DFT results

ScAgCd2 intermetallic (Fm-3m, No. 225) (+1.6% biaxial strain in the (111) plane) was studied in TM, where its density of states within about 0.2 eV of the Fermi level equals 0.447 states/eV per atom, its mean Fermi velocity equals 5.572 10⁵ m/s, its energy relative to the unstrained cell equals 5.044 meV/atom and its mean in-plane stress, positive in tension equals 3.005 GPa.
In2Al2PSb3 (R3m) was studied in GGA-PBEsol, where its density of states within about 0.2 eV of the Fermi level equals 0.052 states/eV per atom.
Ga3NPAs (P3m1, No. 156) (at 10 GPa) was studied in HLE17, where its density of states within about 0.2 eV of the Fermi level equals 0.073 states/eV per atom.
the zirconium nitride Zr3N2 (R-3m, No. 166) (on the lattice of Ti3N2) was studied in GGA-PBEsol, where its density of states within about 0.2 eV of the Fermi level equals 0.346 states/eV per atom.
PdAu (R-3m) was studied in DFT-LDA, where its density of states within about 0.2 eV of the Fermi level equals 0.721 states/eV per atom, its mean Fermi velocity equals 4.714 10⁵ m/s, its Drude plasma energy (mean over directions) equals 5.975 eV, its Drude plasma energy (in the basal plane) equals 6.070 eV, its Drude plasma energy (along c) equals 5.780 eV and its resistivity times mean free path, ρλ (mean over directions) equals 9.125 10⁻¹⁶ Ω m².
Within BEEF-vdW, Nb2RuNi intermetallic (P4/mmm, No. 123) is found to have a density of states within about 0.2 eV of the Fermi level of 0.934 states/eV per atom and a mean Fermi velocity of 4.696 10⁵ m/s.
SrMnRhP2 (I-4m2) was studied in r²SCAN, where its density of states within about 0.2 eV of the Fermi level equals 0.473 states/eV per atom, its shear modulus (Hill average) equals 52.72 GPa, its Young's modulus (Hill average) equals 132.8 GPa, its elastic constant C11 equals 217.0 GPa, its elastic constant C12 equals 73.69 GPa and its elastic constant C13 equals 58.37 GPa.
Within optB86b-vdW, In2SnBi2 intermetallic (C2/m, No. 12) (+0.5% biaxial strain in the (100) plane) (remark: doubtful) is found to have a density of states within about 0.2 eV of the Fermi level of 0.438 states/eV per atom.
Within DFT-LDA, NbIrZn intermetallic (P-62m, No. 189) is found to have a density of states within about 0.2 eV of the Fermi level of 0.840 states/eV per atom.
Within HSE, the vanadium niobium tungsten carbide VNbWC3 (I4mm, No. 107) (+1.5% uniaxial strain along [100]) is found to have a density of states within about 0.2 eV of the Fermi level of 0.354 states/eV per atom, an energy relative to the unstrained cell of 3.812 meV/atom and a uniaxial stress, positive in tension of 7.900 GPa.
Within optB88-vdW, SnTeH2 (R-3m, No. 166) is found to have a density of states within about 0.2 eV of the Fermi level of 0.383 states/eV per atom.
Within LAK, CuInTe2 (copper indium telluride) (R3m, No. 160) is found to have a density of states within about 0.2 eV of the Fermi level of 0.069 states/eV per atom.
Ti2SSe3 (Pm, No. 6) (+1.5% uniaxial strain along [100]) was studied in GGA-PBEsol, where its density of states within about 0.2 eV of the Fermi level equals 0.268 states/eV per atom.
the lanthanum yttrium carbide LaYC4 (Cmmm, No. 65) was studied in PBEsol+SOC, where its density of states within about 0.2 eV of the Fermi level equals 0.296 states/eV per atom.
L12 Pd3Ti (+1% biaxial strain in the (001) plane) was studied in GGA-PBEsol, where its density of states within about 0.2 eV of the Fermi level equals 0.568 states/eV per atom, its mean Fermi velocity equals 2.049 10⁵ m/s, its energy relative to the unstrained cell equals 2.429 meV/atom and its mean in-plane stress, positive in tension equals 2.707 GPa.
Within TASK, Bi2AsN (P4/mmm) is found to have a density of states within about 0.2 eV of the Fermi level of 0.131 states/eV per atom.
the titanium cobalt zinc germanide TiCo2ZnGe2 (P-3m1, No. 164) was studied in HSE, where its density of states within about 0.2 eV of the Fermi level equals 0.363 states/eV per atom.
Within r²SCAN, FeCd2Ag (P4/mmm) (+3% biaxial strain in the (001) plane) is found to have a density of states within about 0.2 eV of the Fermi level of 0.458 states/eV per atom, a mean Fermi velocity of 6.538 10⁵ m/s, a spin polarisation near the Fermi level of -39.60 %, a largest spin moment on one atom of 3.053 μB, an energy relative to the unstrained cell of 3.675 meV/atom and a mean in-plane stress, positive in tension of 1.541 GPa.
Within HSE12, the lanthanum cobalt nickel phosphide LaCoNiP2 (I-4m2, No. 119) (+2% biaxial strain in the (001) plane, other dimensions held) (remark: doubtful: it relaxed to a cell whose proportions differ from the given one's by over 8%) is found to have a density of states within about 0.2 eV of the Fermi level of 0.301 states/eV per atom, a spin polarisation near the Fermi level of -1.01 %, a largest spin moment on one atom of 1.906 μB, an energy relative to the unstrained cell of 10.87 meV/atom and a mean in-plane stress, positive in tension of 5.129 GPa.
Within mBEEF, CaRh3Ga2 (P6/mmm) (remark: doubtful) is found to have a density of states within about 0.2 eV of the Fermi level of 0.488 states/eV per atom.
LaScPt2Zn intermetallic (I-4m2, No. 119) (on the lattice of SrScPt2Zn) was studied in HSE, where its density of states within about 0.2 eV of the Fermi level equals 0.572 states/eV per atom.
NbNi2 (Immm) (+2.4% biaxial strain in the (001) plane) was studied in GGA-PBEsol, where its density of states within about 0.2 eV of the Fermi level equals 0.737 states/eV per atom, its mean Fermi velocity equals 3.782 10⁵ m/s, its energy relative to the unstrained cell equals 15.96 meV/atom and its mean in-plane stress, positive in tension equals 8.251 GPa.
Within HISS, tetragonal yttrium disilicide (+3% uniaxial strain along [100]) is found to have a density of states within about 0.2 eV of the Fermi level of 0.308 states/eV per atom, an energy relative to the unstrained cell of 2.810 meV/atom and a uniaxial stress, positive in tension of 1.595 GPa.
Within GGA-PBEsol, SrPt2ZnIn intermetallic (I-4m2, No. 119) is found to have a density of states within about 0.2 eV of the Fermi level of 0.416 states/eV per atom, a shear modulus (Hill average) of 24.02 GPa, a Young's modulus (Hill average) of 66.50 GPa, an elastic constant C11 of 111.9 GPa, an elastic constant C12 of 71.94 GPa and an elastic constant C13 of 92.63 GPa.